{"compound": "complex of H with a Ge dangling bond (three Ge neighbors) in the vicinity of the Ge(001)/Al2O3 interface", "system": "0.5 Å into the Ge from interface 2, the lower (001) face of Ge against Al2O3", "method": "HSE", "remark": "one site in one model; a lower structure may be missing; not checked against measurements", "energy gained on binding H from an interstitial site 6.8 Å deep in the Ge (positive if bound), with E_F at the Ge valence-band maximum [eV]": 1.95, "binding energy with respect to the hydrogen interstitial 6.8 Å deep in the germanium (positive when bound) for a Fermi level in the middle of the germanium band gap [eV]": 2.02, "E_b (relative to H_i at 6.8 Å depth in Ge, E_F = E_C of Ge, positive if bound) [eV]": 1.39}